Simulation summary

Zr3MoN2 (space group Imm2)
functional: MACE-MPA-0 (machine-learned potential)
cell volume per atom: 15.3 Å³ per atom

TiO2-II (space group Pbcn), -0.8% uniaxial strain along [001]
functional: GFN1-xTB (tight binding)
hole eff. mass (directional harmonic avg.): 1.080 m₀
strain energy per atom: 0.396 meV atom⁻¹
uniaxial stress (tension positive): -1.748 GPa
measured: unstrained TiO2 (anatase, I41/amd): hole mass = 0.8 m_e

TiReS2Se2 (space group P-6m2), -2.25% biaxial strain in (0001), no Poisson relaxation
functional: PBE+D3(BJ)
remark: doubtful
highest spin moment of any atom: 0.184 μ_B

CaAl2ZrO6 (space group R32)
functional: SevenNet-l3i5 (machine-learned potential)
remark: without LO-TO splitting
highest-frequency Γ mode without LO–TO splitting: 747 1/cm